DFT results

Sn₂Ge₃SiN₈ (space group Cm) | HSE06@PBE | calculated E_gap: 2.34 eV
Ni₃Sn₃Sb (space group Cm), +1.5% (100) biaxial strain, out-of-plane dimension fixed | DFT (PBE) | calculated E_gap: 0.00 eV
CuP₂SbSe₆ (space group C2) | DFT (LDA) | calculated E_gap: 0.79 eV
MnZrO₃ (space group R3̄), fixed MnTiO₃ cell | DFT (PBE) | calculated E_gap: 1.37 eV